elementary step Al(CH3)Cl* + * → AlCl* + CH3* on Al-terminated RuAl(100) by RPBE//rev-vdW-DF2 (remark: this method puts whole depositions too far uphill) → energy change of the surface reaction, each species adsorbed on its own 0.34 eV
gas-phase ion-pair dissociation e⁻ + COS → CS⁺ + O⁻ + e⁻ by r2SCAN-D4//ωB97X-D3(BJ) (remark: not checked against measurements) → thermodynamic threshold energy at 0 K 17.02 eV
amorphous SiO2 film surface with an areal OH density of 4.1/nm², reaction [C2F3O2]* + MoCl5 → Cl* + [C2F3O2]MoCl4 at a full inhibitor layer of CF3COOH (bound by CF3COOH + OH* → C2O2F3* + H2O; 3.4 per nm²), 1.45 nm² periodic slab model by r2SCAN+rVV10 (remark: one patch of a glass that a learned potential made; the slab has a lower form) → QTAIM charge of the reacting Si atom at the transition state 3.26 e, QTAIM charge of the reacting O atom at the transition state -1.30 e, QTAIM charge of the reacting Mo atom at the transition state 2.12 e, QTAIM charge of the reacting Cl atom at the transition state -0.56 e
elementary step BH3* → BH2* + H* on Cl-covered Rh(111) with 4.0 preadsorbed Cl atoms per nm², periodic surface cell of 1.01 square nanometres by optB88-vdW//rev-vdW-DF2 (remark: not checked against measurements) → energy change of the surface reaction, each species adsorbed on its own 0.01 eV
TeZn, zirconium replacing zinc by r2SCAN+rVV10 with HSE06 band edges → highest stable charge state 2 e, lowest value of q among the stable charge states -1 e
amorphous Al2O3 film surface with an areal OH density of 7.2/nm², inhibitor layer of aniline (bound by aniline + OH* → C6H6N* + H2O), 1.11 nm² periodic slab model by rev-vdW-DF2//r2SCAN+rVV10 (remark: r2SCAN+rVV10 missed its lab check on layers' densities and losses; one patch of a glass that a learned potential made; the full layer is unfavourable at 200 °C and 100 Pa; the slab has a lower form) → reaction energy per added molecule from 3.6 to 4.5 per nm² 0.64 eV, reaction energy per added molecule from 4.5 to 5.4 per nm² 1.98 eV
the gas-phase reaction [AlEt3]2 → 2 AlEt3 by a collision-limit estimate on CCSD(T)//PBE0-D3(BJ) (remark: not checked against measurements) → log10 of an upper bound on the high-pressure rate constant in s⁻¹ at 200 °C 10.6, log10 of an upper bound on the high-pressure rate constant in s⁻¹ at 300 °C 12.2
gas-phase reaction GeH3(hmds) → GeH3 + hmds, hmds: bis(trimethylsilyl)amido by a collision-limit estimate on PBE0-D3(BJ) (remark: not checked against measurements) → log10 of an upper bound on the high-pressure rate constant in s⁻¹ at 200 °C -19.8, log10 of an upper bound on the high-pressure rate constant in s⁻¹ at 300 °C -12.9, log10 of an upper bound on the high-pressure rate constant in s⁻¹ at 400 °C -8.1
dissociative attachment of a free electron to RuI2(CO)3 (gas phase, products RuI(CO)3⁻ and I) by B2GP-PLYP-D3(BJ)//ωB97X-D3(BJ) (remark: not checked against measurements) → thermodynamic threshold energy at 0 K -1.11 eV
NiF2 (110) surface, reaction Ni* + 2 F* + 2 HCl(g) → Ni vacancy + NiCl2(g) + 2 HF(g) at a top Ni atom (originally bonded to 5 F), in-plane supercell area: 1.20 nm2 by rev-vdW-DF2//r2SCAN+rVV10 (remark: r2SCAN+rVV10 missed its lab check on which materials etch; its electronic state is in doubt) → energy of the overall reaction per atom removed 2.94 eV
an isolated pair of neutral Ca and As atoms, lowest electronic state found, relative to the separate atoms by scalar-relativistic PBE0 (remark: not checked against measurements) → E_int at R = 0.5 Å 1209.7 eV, E_int at R = 0.6 Å 666.2 eV, E_int at R = 0.7 Å 403.0 eV, E_int at R = 0.8 Å 260.1 eV, E_int at R = 0.9 Å 171.7 eV, E_int at R = 1 Å 113.4 eV
the gas-phase dissociative ionization e⁻ + TaCl4(dmae) → TaCl3(dmae)⁺ + Cl + 2 e⁻, dmae: 2-dimethylaminoethoxo by r2SCAN-D4//ωB97X-D3(BJ) (remark: not checked against measurements) → thermodynamic threshold energy at 0 K 9.97 eV
single Co atom on suspended single-layer InSe with one V_Se in the top face, where the adatom comes to rest after approaching the upper face by r2SCAN+rVV10 → Q_B(Co) 0.21 e, Hirshfeld magnetic moment of Co 1.57 μ_B, total spin moment of the cell 1 μ_B, shortest Co-Se distance 2.28 Å, shortest Co-In distance 2.60 Å
non-crystalline In-Zn oxide of metal composition In:Zn = 2:1, O atom (bonded to 1 In and 3 Zn at 1.88 to 2.25 Å), defect-free, melt-quenched sample 2 by r2SCAN meta-GGA (remark: such values missed their lab check; a learned potential made the glass) → ¹⁷O quadrupolar coupling constant C_Q 2.24 MHz, EFG asymmetry parameter η 0.65
elementary step CH3C(C)CH* + * → CH3CC* + CH* on Si-terminated TaSi2(10-12) by RPBE//rev-vdW-DF2 → reaction barrier measured from the adsorbed reactant 1.66 eV
amorphous-phase InGaZnO4, O atom (bonded to 2 In and 2 Ga; 3.28 Å from the defect) at an O vacancy (charge +2; the missing O was bonded to 1 In, 1 Ga and 2 Zn; nearest metals Zn at 1.9 Å, Ga at 2.1 Å, Zn at 2.5 Å, In at 3.0 Å and Ga at 3.1 Å) by HSE06 on r2SCAN geometries (remark: such values missed their lab check; a learned potential made the glass; the sign means little, as η is near 1) → ¹⁷O quadrupolar coupling constant C_Q 3.31 MHz
SiF2_ads on tungsten (110) by RPBE//rev-vdW-DF2 (remark: the same calculation in rev-vdW-DF2 missed its lab check) → ΔE_ads (negative for stable adsorption) -2.00 eV, formation energy relative to HF(g), SiH4(g) and H2(g) -2.89 eV
cubic OsSi [Pm-3m, no. 221], Os on Si's site paired with one Si vacancy by r2SCAN meta-GGA (remark: not checked against measurements; uses lower magnetic states in which it wasn't relaxed) → binding energy E_b for Si vacancy and Os on Si's site (energy released on pairing) 0.42 eV
surface-bound CH3 on the mixed Co/Si-terminated (110) plane of CoSi2, periodic surface cell of 1.21 square nanometres by optB88-vdW//rev-vdW-DF2 (remark: not checked against measurements) → average adsorption energy per adsorbate at a coverage of 11.5 nm⁻² (negative if bound) -1.63 eV
Sr-site co-substituted SrTiO3 perovskite (1 Bi + 1 Li, 8-f.u. cell), lowest arrangement found, stress-free, space group Pmm2, pseudocubic axes a ≤ b ≤ c by DFT-LDA (remark: the same calculation in PBEsol on the r2SCAN+rVV10 structure missed its lab check; its symmetry isn't settled) → electronic contribution to the permittivity along a 6.19, relative permittivity at optical frequencies for E ∥ b 6.17, ε_∞ along c 5.79
Hf(NMe2)4 adsorbed on bare bixbyite In2O3(111), non-dissociative adsorption, θ = 0.56 nm⁻² by HSE06-D3//r2SCAN+rVV10 (remark: not checked against measurements) → binding energy to the surface (negative if bound) -3.39 eV
O-vacancy defect near the Hf0.5Zr0.5O2(100) (orthorhombic)/SiO2 (amorphous) interface, 0.3 Å into the orthorhombic Hf0.5Zr0.5O2 from interface 1, total charge +2, reaction: H in the O vacancy + H on a nearby anion → the vacancy + H2 by HSE06 hybrid DFT (remark: one path at one site in one model; an end point may not be fully relaxed; the path dips below its end; not checked against measurements) → energy of reaction (final minus initial state) -0.36 eV
the gas-phase dissociative electron attachment e⁻ + GeH3(OSiMe3) → GeH3⁻ + OSiMe3 by B2GP-PLYP-D3(BJ)//ωB97X-D3(BJ) (remark: not checked against measurements) → thermodynamic threshold energy at 0 K 3.02 eV
hydroxylated anatase TiO2(001), with 4.7 terminal OH per nm², after replacing 4.7 OH per nm² by Br, 1.28 nm² cell by r2SCAN+rVV10 → mean Bader charge of added Br bonded to 1 Ti -0.49 e, mean length of the Br-Ti bonds formed by added Br with Ti coordination number 1 2.397 Å
gaseous RhF(NH2), name: amidofluororhodium by ωB97M-V//ωB97X-D3(BJ) (remark: a ground state's spin is unsure) → spin multiplicity of the lowest electronic state 4
amorphous mixed oxide of indium, gallium and zinc in the atomic proportions 2:1:1, O atom (bonded to 1 In, 1 Ga and 2 Zn at 1.97 to 2.25 Å), defect-free, melt-quenched sample 7 by r2SCAN meta-GGA (remark: such values missed their lab check; a learned potential made the glass; the sign means little, as η is near 1) → ¹⁷O quadrupolar coupling constant C_Q -2.34 MHz, EFG asymmetry parameter η 0.92
Ir(CH2CHCH2)(CO)3* + O* → Ir(CH2CHCH)(CO)3* + OH* on Ir(111) by harmonic transition-state theory on rev-vdW-DF2 (remark: this method missed its lab check on barriers; a bond is so stretched that an adsorbate may be little more than its pieces; a ligand is bound by another atom than usual) → log10 k_fwd (s⁻¹ per site, unit coverages) at 200 °C -0.4, log10 k_fwd (s⁻¹ per site, unit coverages) at 300 °C 1.8, log10 k_fwd (s⁻¹ per site, unit coverages) at 400 °C 3.4
porous OSG (SiCOH) with CH3/Si = 2/3 (Si27C18O45H54 cell), reaction Si-CH3 + HF → Si-F + CH4 of one molecule with one Si-CH3 bond, at one 1.84 Å bond picked for a low transition state, with the attacked Si bonded to O at 1.62, O at 1.62, O at 1.63 and C at 1.84 Å, and the leaving C to H at 1.09, H at 1.09, H at 1.10 and Si at 1.84 Å at angles of 110°, 111° and 111° to the bond by r2SCAN+rVV10 (remark: this method missed its lab check on reaction energies; the glass is a bond-switching model) → reaction energy (relative to the gas-phase molecule and pristine glass, by-product in the gas phase, negative if exothermic) -1.61 eV
pristine MgO(100), surface Mg atom (bonded to 4 O, and to 2 F of the adsorbate; 0.2 Å above the adsorbate-free surface's top heavy atom) beside reacted F2 (split into 2 × F (on Mg)), adsorbate coverage of 0.71 per nm² by r2SCAN ΔSCF on r2SCAN+rVV10 geometries (remark: its lab check passed, but had no case like this; its calibration, in a metal, may not carry over; other products may be lower) → binding energy E_b of the magnesium 2p3/2 level with respect to the vacuum level of the surface without adsorbates (calibrated to one measured line) 54.13 eV
gaseous Si2H3, name: disilenyl radical by r2SCAN-D4//ωB97X-D3(BJ) (remark: not checked against measurements) → VIE 8.55 eV, electron affinity (vertical) 2.12 eV, vertical detachment energy (VDE) of the anion 2.25 eV
wurtzite CuH by optB88-vdW//rev-vdW-DF2 (remark: not checked against measurements) → Gibbs free energy of formation at 200 °C from solid Cu and H2 gas at 1 bar (harmonic approximation) 0.277 eV/atom, Gibbs free energy of formation at 300 °C from solid Cu and H2 gas at 1 bar (harmonic approximation) 0.304 eV/atom, Gibbs free energy of formation at 400 °C from solid Cu and H2 gas at 1 bar (harmonic approximation) 0.331 eV/atom
non-crystalline In-Ga oxide of metal composition In:Ga = 1:2, In atom (bonded to 5 O; to 6 O without the defect; 2.59 Å from the defect) at interstitial H (charge -1; as a hydroxyl; nearest metals In at 2.6 Å, In at 2.8 Å, Ga at 2.9 Å, Ga at 3.0 Å and Ga at 3.4 Å) by r2SCAN meta-GGA (remark: not checked against measurements; a learned potential made the glass; metals trap two of the electrons, and in HSE06 such forms are almost never as stable as charge +1; without the cell's charged background, about 0.2 eV higher per unit of positive charge; with the core hole its sign may differ) → initial-state ΔBE(In 1s) vs. the In mean in the defect-free film 0.10 eV, initial-state In 1s core-level shift (CLS) from the same atom's binding energy in the pristine structure -0.41 eV